DFT results

We ran r2SCAN on BiTiSe2 [P2/c] and found that its ω_p is 3.88 eV, its root mean square (RMS) electron velocity on the Fermi surface is 5.31 ×10⁵ m/s, its bulk resistivity × electron mean free path is 20.0 ×10⁻¹⁶ Ω m², its lowest Drude plasma frequency is 3.10 eV, its ω_p,max is 4.27 eV and its product of bulk resistivity and mean free path (ρ_0λ) along the optimal axis is 16.1 ×10⁻¹⁶ Ω m². When Ca2Ni2Al3 [C2/m] is calculated with r2SCAN, the ω_p is 4.07 eV, the root mean square (RMS) electron velocity on the Fermi surface is 5.48 ×10⁵ m/s, the bulk resistivity × electron mean free path is 17.9 ×10⁻¹⁶ Ω m², the lowest Drude plasma frequency is 3.05 eV, the ω_p,max is 5.02 eV and the product of bulk resistivity and mean free path (ρ_0λ) along the optimal axis is 14.3 ×10⁻¹⁶ Ω m².